{"compound": "Cd4Te3Se", "space_group": "#215", "method": "r²SCAN and r²SCAN+rVV10", "remark": "signs depend on the cell's orientation", "ionic part of the EO coefficient r41 [pm/V]": 0.65}